Computed values

Q: What does VASP (HSE06 on PBE+U geometries) give for Hg in a 400 nm thick Ga21In15N36 layer doped to 2 × 10¹⁷ cm⁻³?
A: The log10 of the SRH lifetime is -5.67 s.